alpha-quartz silica (space group P3_221, No. 154), O(i)–Zr(Si) center, spin-polarized, total moment 1 μB at charge state -1 and 0 μB at charge state -2, not the lowest-energy structure but a metastable one at charge state -1
functional: DFT-r2SCAN
remark: such values missed their lab check
relaxation energy (charge -1, from the geometry of charge -2): 1.42 eV
Huang Rhys factor (charge -1, from the geometry of charge -2): 41
effective phonon energy (charge -1, along the -1/-2 configuration coordinate): 29 meV
relaxation energy (charge -2, from the geometry of charge -1): 1.96 eV
Huang Rhys factor (charge -2, from the geometry of charge -1): 51
effective phonon energy (charge -2, along the -1/-2 configuration coordinate): 34 meV

diamond cubic silicon (space group Fd-3m, No. 227), Te(Si)–Se(Si) center, total magnetic moment 1 μB for q = +1 and 0 μB for q = 0
functional: DFT-r2SCAN
remark: depends on the cell's size; such values missed their lab check
relaxation energy (charge +1, from the geometry of charge 0): 0.01 eV
Huang Rhys factor (charge +1, from the geometry of charge 0): 0.82
effective phonon energy (charge +1, along the +1/0 configuration coordinate): 14 meV
relaxation energy (charge 0, from the geometry of charge +1): 0.01 eV
Huang Rhys factor (charge 0, from the geometry of charge +1): 0.81
effective phonon energy (charge 0, along the +1/0 configuration coordinate): 14 meV

cubic yttrium oxide, Ni(Y), Y site surrounded by 6 O atoms averaging 2.28 Å away, m_tot(q = -2) = 1 μB, m_tot(q = -3) = 0 μB, q = -3 not in its ground-state configuration
functional: DFT-HSE06
remark: it has rearranged away from the named sites; a lower electronic state was found; one charge would lose its carrier to a band; such values missed their lab check
relaxation energy (charge -2, from the geometry of charge -3): 1.41 eV
relaxation energy (charge -3, from the geometry of charge -2): 1.65 eV

zinc-blende Si0.5Ge0.5, H(i)–Ga(Si) center, ordered alloy, total magnetic moment 1 μB for q = -1 and 0 μB for q = -2, metastable configuration for q = -1
functional: DFT-HSE06
remark: one charge is never the lowest (negative U); the pair isn't bound at some charges; depends on the cell's size; such values missed their lab check
relaxation energy (charge -1, from the geometry of charge -2): 0.10 eV
Huang Rhys factor (charge -1, from the geometry of charge -2): 5.7
effective phonon energy (charge -1, along the -1/-2 configuration coordinate): 17 meV
relaxation energy (charge -2, from the geometry of charge -1): 0.12 eV
Huang Rhys factor (charge -2, from the geometry of charge -1): 6.3
effective phonon energy (charge -2, along the -1/-2 configuration coordinate): 20 meV

beta-gallium oxide (space group C2/m, No. 12), V(O)–N(O) center, at O sites with 3 Ga neighbors (average 1.91 Å) and 4 Ga neighbors (average 2.01 Å), spin moment 1 μB in the 0 charge state and 0 μB in the -1 charge state, with the -1 charge state in a metastable structure
functional: HISS
remark: one charge is never the lowest (negative U); such values missed their lab check
relaxation energy (charge 0, from the geometry of charge -1): 1.40 eV
Huang Rhys factor (charge 0, from the geometry of charge -1): 46
effective phonon energy (charge 0, along the 0/-1 configuration coordinate): 26 meV
relaxation energy (charge -1, from the geometry of charge 0): 1.27 eV
Huang Rhys factor (charge -1, from the geometry of charge 0): 41
effective phonon energy (charge -1, along the 0/-1 configuration coordinate): 26 meV

α-Al2O3 (space group R-3c), N on O's site next to a vacancy of O, net spin 1 μB at charge +2 and 0 μB at charge +1, in a metastable form at charge +2
functional: DD-r2SCAN
remark: such values missed their lab check
relaxation energy (charge +2, from the geometry of charge +1): 1.61 eV
Huang Rhys factor (charge +2, from the geometry of charge +1): 24
effective phonon energy (charge +2, along the +2/+1 configuration coordinate): 59 meV
relaxation energy (charge +1, from the geometry of charge +2): 1.66 eV
Huang Rhys factor (charge +1, from the geometry of charge +2): 24
effective phonon energy (charge +1, along the +2/+1 configuration coordinate): 64 meV

ordered Hf0.5Zr0.5O2 (space group Pc, No. 7), Rh(Hf), spin-polarized, total moment 1 μB at charge state -2 and 0 μB at charge state -3, not the lowest-energy structure but a metastable one at charge state -2
functional: DFT-HSE06
remark: such values missed their lab check
relaxation energy (charge -2, from the geometry of charge -3): 1.16 eV
Huang Rhys factor (charge -2, from the geometry of charge -3): 34
effective phonon energy (charge -2, along the -2/-3 configuration coordinate): 29 meV
relaxation energy (charge -3, from the geometry of charge -2): 1.18 eV
Huang Rhys factor (charge -3, from the geometry of charge -2): 36
effective phonon energy (charge -3, along the -2/-3 configuration coordinate): 27 meV

diamond-cubic germanium (space group Fd-3m, No. 227), V(Ge)–As(Ge) center, total magnetic moment 0 μB for q = -1 and 1 μB for q = -2
functional: DD-r2SCAN
remark: the spin is unsure; depends on the cell's size; such values missed their lab check
relaxation energy (charge -1, from the geometry of charge -2): 0.03 eV
Huang Rhys factor (charge -1, from the geometry of charge -2): 2.6
effective phonon energy (charge -1, along the -1/-2 configuration coordinate): 10 meV
relaxation energy (charge -2, from the geometry of charge -1): 0.03 eV
Huang Rhys factor (charge -2, from the geometry of charge -1): 3.1
effective phonon energy (charge -2, along the -1/-2 configuration coordinate): 11 meV